Calculated properties

At the HSE06+D3(BJ) level, Sb2 Se1 Te2 [No. 8] (remark: doubtful: it includes the strain energy of another functional's geometry) shows a ΔH_mix relative to Sb2Te3 (R-3m) and Sb2Se3 (R-3m) of 11.87 meV/atom.
According to HSE06+D3(BJ), Sb2 Se2 Te1 [No. 12] (remark: doubtful: it includes the strain energy of another functional's geometry) has a ΔH_mix relative to Sb2Te3 (R-3m) and Sb2Se3 (R-3m) of -3.739 meV/atom.